When the Au<sub>6</sub>Pd<sub>2</sub>Ta(100) surface (C2/m, no. 12) (11.7 Å film) is calculated with r2SCAN meta-GGA, the E<sub>vac</sub> − E<sub>F</sub> is 4.63 eV. We ran EAM (force field) on NiFeTi<sub>4</sub> (Cmmm, no. 65) and found that its G<sub>VRH</sub> is 37.53 GPa, its E<sub>VRH</sub> is 102.2 GPa, its isotropic Poisson ratio (VRH) is 0.361, its polycrystalline longitudinal elastic wave velocity v<sub>l</sub> is 5.578 km s⁻¹, its speed of sound (shear waves, polycrystal) is 2.599 km s⁻¹ and its elastic Debye temperature θ<sub>D</sub> is 351.4 K. When ordered MgTe<sub>0.5</sub>Se<sub>0.5</sub> (P4/mmm, no. 123) is calculated with DFT-LDA, the median photon energy hν for optical transitions is 4.623 eV. We ran HSE06 hybrid DFT on CaIn2SnBi2 (Pmc21) and found that its electronic density of states near the Fermi level (within about 0.4 eV) is 0.370 states/eV per atom. We ran HSE12 on ordered GaP<sub>0.2</sub>Sb<sub>0.8</sub> (Imm2, no. 44) and found that its calculated minimum direct energy gap is 0.975 eV. We ran DFT (PBEsol) on the Al<sub>2</sub>Ta<sub>3</sub>C(001) surface (P4<sub>1</sub>32, no. 213) (5.3 Å film) and found that its surface energy γ is 3.05 J m⁻². We ran BEEF-vdW on a Ga dopant on a Zn site (Ga<sub>Zn</sub>) in ZnY<sub>3</sub>N (Pnma, no. 62) (1 in 8) (remark: doubtful: it includes the strain energy of another functional's geometry) and found that its energy of substitution is -0.61 eV. We ran DFT (PBEsol) on a neutral vacant Co site (Va<sub>Co</sub>) in Al<sub>3</sub>CoIr<sub>2</sub> (P4/mmm, no. 123) (24-atom cell) and found that its electronic density of states near the Fermi level (within about 0.4 eV) is 0.286 states/eV per atom, its cell spin magnetic moment is 0.083 μB and its largest local magnetic moment (spin contribution) is 0.039 μB. When a Sn dopant on a Sb site (Sn<sub>Sb</sub>) (next to 3 Pt) in CuPtBa<sub>2</sub>Sb<sub>2</sub> (P-6m2, no. 187) (1 in 8) is calculated with BLYP (remark: doubtful: it includes the strain energy of another functional's geometry), the energy of substitution is 0.72 eV. When the Ni<sub>2</sub>SeTe<sub>2</sub>(001) surface (P-1, no. 2) (5.0 Å film) is calculated with r2SCAN+rVV10 (remark: doubtful: it includes the strain energy of another functional's geometry), the surface energy γ is 0.42 J m⁻². We ran r2SCAN+D3(BJ) on a nanosheet of GeBiTe<sub>3</sub> (P-31m, no. 162) (4 layers) (remark: doubtful) and found that its electron band mass is 0.25 m_e. When a Sb dopant on a Te site (Sb<sub>Te</sub>) in Nb<sub>2</sub>CSTe (P3m1, no. 156) (1 in 7) is calculated with r2SCAN+D3(BJ), the unit-cell parameter a is 3.328 Å, the cell parameter along the c axis is 9.138 Å, the avg. dopant–NN distance (3 neighbors) is 2.941 Å and the per-atom volume change ΔV/V<sub>0</sub> is 0.205 %. When TaZrBa<sub>2</sub>O<sub>6</sub> (Fm-3m, no. 225) is calculated with DFT (PBEsol), the enthalpy of formation is -3.23 eV per atom. We ran rev-vdW-DF2 on ordered Sr<sub>1.875</sub>Ca<sub>0.125</sub>Sb<sub>0.5</sub>As<sub>0.5</sub> (Imm2, no. 44) and found that its electronic density of states near the Fermi level (within about 0.4 eV) is 0.503 states/eV per atom. We ran r2SCAN meta-GGA on AlRuCrHf (F-43m, no. 216) (remark: doubtful: the gap is so narrow that the bands may be inverted) and found that its electron band mass is 0.42 m_e. We ran HSE06 hybrid DFT on CrB-type YGe (Cmcm) and found that its electronic density of states near the Fermi level (within about 0.2 eV) is 0.384 states/eV per atom and its Fermi-surface average of v<sub>F</sub> is 6.053 10⁵ m/s. We ran WC on Ga<sub>2</sub>Nb<sub>3</sub>C (P4<sub>1</sub>32, no. 213) (remark: doubtful: it includes the strain energy of another functional's geometry) and found that its enthalpy of formation is -0.50 eV per atom. When a neutral vacant Sb site (Va<sub>Sb</sub>) (next to 4 Ga) in ordered Ga<sub>0.75</sub>Al<sub>0.25</sub>P<sub>0.5</sub>Sb<sub>0.5</sub> (Pmm2, no. 25) (32-atom cell) is calculated with DFT (PBEsol), the calculated E<sub>gap</sub> (HOMO-LUMO) is 0.000 eV. We ran PET-OMat-S+D3(BJ) (machine-learned potential) on a Ge dopant on a P site (Ge<sub>P</sub>) (6-fold site) in AuRbCsP (Amm2, no. 38) (1 in 8) and found that its energy of substitution is 1.21 eV. We ran TM on Rh<sub>5</sub>TiAs (P4/mmm, no. 123) and found that its electronic density of states near the Fermi level (within about 0.4 eV) is 0.787 states/eV per atom. When a neutral vacant I site (Va<sub>I</sub>) in ordered MnClBr<sub>0.5</sub>I<sub>0.5</sub> (Cm, no. 8) (24-atom cell, from the pure elements) is calculated with rVV10 (remark: doubtful), the defect formation energy is 2.54 eV. When the (11-20) surface of KClF2 (R-3m) (10.8 Å film) is calculated with HSE06 hybrid DFT, the surface energy γ is 0.15 J m⁻². When the NiCoAs(10-10) surface (P-62m, no. 189) (15.6 Å film) is calculated with AM05, the electronic density of states near the Fermi level (within about 0.2 eV) is 0.921 states/eV per atom. We ran r2SCAN meta-GGA on the Al<sub>4</sub>Au<sub>3</sub>Ca<sub>2</sub>Si<sub>2</sub>(110) surface (Cmmm, no. 65) (12.2 Å film) (remark: doubtful) and found that its electronic density of states near the Fermi level (within about 0.2 eV) is 0.360 states/eV per atom. When the Pd<sub>2</sub>Sc<sub>3</sub>Mg(110) surface (P4/mmm, no. 123) (4.7 Å film) is calculated with DFT (PBEsol), the surface energy γ is 1.25 J m⁻². We ran r2SCAN meta-GGA on a S dopant on an O site (S<sub>O</sub>) (4-fold site) in BaCO<sub>3</sub> (Imm2, no. 44) (1 in 18) and found that its unit-cell parameter a is 4.158 Å, its b lattice parameter is 7.364 Å, its cell parameter along the c axis is 5.443 Å, its mean shortest interatomic distance from the doping site is 1.741 Å and its per-atom volume change ΔV/V<sub>0</sub> is 3.670 %. When the ordered HfSb<sub>0.5</sub>As<sub>0.25</sub>P<sub>0.25</sub>(11-20) surface (P-3m1, no. 164) (5.7 Å film) is calculated with r2SCAN meta-GGA, the mean NN distance is 2.586 Å, the slab thickness d between the centres of the outermost atoms is 4.505 Å and the min. internuclear distance is 2.431 Å. We ran r2SCAN meta-GGA on NbW<sub>2</sub>TiO<sub>8</sub> (Cmm2, no. 35) and found that its electronic density of states near the Fermi level (within about 0.4 eV) is 0.315 states/eV per atom. We ran HSE06 hybrid DFT on LaPd4Zn7Ga (Cm) (close pair) (remark: doubtful: the cells may differ in a second way, such as a distortion that only some of them made, so their differences needn't come from the stated change) and found that its electronic density of states near the Fermi level (within about 0.4 eV) is 0.373 states/eV per atom. We ran BEEF-vdW on La<sub>3</sub>SiC<sub>2</sub>O<sub>9</sub>F<sub>3</sub> (Amm2, no. 38) and found that its calculated band gap is 3.81 eV. We ran r2SCAN meta-GGA on a neutral vacant Fe site (Va<sub>Fe</sub>) (14-fold site) in ZnFe<sub>8</sub> (I4/mmm, no. 139) (27-atom cell) and found that its electronic density of states near the Fermi level (within about 0.4 eV) is 0.665 states/eV per atom, its spin polarization ratio near the Fermi energy is -52.74 %, its cell spin magnetic moment is 60.34 μB and its largest local magnetic moment (spin contribution) is 2.884 μB. When Rb5H3Cl2 (C2/m) is calculated with PET-OMAD-S+D3(BJ) (machine-learned potential), the average volume per atom is 27.9 Å^3/atom.